DFT results

With r²SCAN+rVV10, we obtain for initially bare anatase TiO2(001), after replacing 3.1 O per nm² by S (1.28 nm² cell) (remark: the starting surface has a lower form) a Bader charge state (average net charge) of newly added S attached to 2 Ti of -0.95 e and a mean S-Ti bond length for added S bonded to 2 Ti of 2.365 Å.
With r²SCAN+rVV10, we obtain for initially unpassivated iridium (100) surface with chlorine adsorbed to an areal density of 3.4 atoms/nm² (periodic surface cell, 1.18 nm² in area) a Bader charge state (average net charge) of newly added Cl attached to 2 Ir of -0.38 e and a mean Cl-Ir bond length for added Cl bonded to 2 Ir of 2.382 Å.